Computed values

r²SCAN run on Pd₅Au in P4/mmm finished: electronic DOS in a window of about ±0.2 eV centered on the Fermi energy = 1.705 states/eV per atom
SevenNet-l3i5 (machine-learned potential) run on Ta4C5 in I4/m finished: shear modulus (VRH average) = 153.8 GPa, polycrystalline Young's modulus (Hill) = 386.7 GPa, elastic stiffness constant C11 = 486.1 GPa, elastic stiffness constant C12 = 131.1 GPa, elastic stiffness constant C13 = 145.5 GPa, elastic stiffness constant C33 = 586.3 GPa
HSE06 run on NaLi₂AcP₂ in P3̄m1 finished: unit cell dimension a = 4.390 angstrom, lattice parameter c = 7.227 angstrom, D_calc = 4.487 g/cm3, average nearest-neighbor distance ⟨d_NN⟩ = 2.734 angstrom, shortest bond length from P to its first coordination sphere = 2.627 angstrom, d_max from P to its first coordination shell = 3.152 angstrom
optB88-vdW run on PbGe2Cl6 in C2/m, -3% uniaxial strain along [100], other dimensions held finished: CBM effective mass = 0.50 m0
vdW-DF3-opt2 run on NaAgF₂ in Pmma finished: formation energy = -1.85 eV per atom
HSE06 run on TiTaNiGa₅ in P4/mmm (remark: doubtful) finished: formation energy = -0.24 eV per atom
r²SCAN run on Au₆GeSO₈ in I4₁/amd finished: D_calc = 10.44 g/cm3, average nearest-neighbor distance ⟨d_NN⟩ = 1.889 angstrom, unit cell dimension a = 6.989 angstrom, lattice parameter c = 18.42 angstrom, average distance from the Au site to its first coordination shell = 2.409 angstrom
MACE-MPA-0 (machine-learned potential) run on Nb2MnFeIr2Al2 in P-4m2, +0.75% biaxial strain in the (001) plane finished: mean atomic volume = 14.4 A^3/atom
r2SCAN+D3(BJ) run on HfZrPdS6 in P1, +1% biaxial strain in the (010) plane finished: mean atomic volume = 20.5 A^3/atom
PBEsol run on La₄RuAg₃ in Pmm2 finished: compression modulus = 58 GPa
r²SCAN run on Ta₂Co₂AlAs in Pmm2 finished: ΔE vs. I4̄2d order = 4.911 meV/atom
PBEsol run on GdCoPbSi₂ in Aem2 finished: magnetic moment per atom = 1.38 μ_B/atom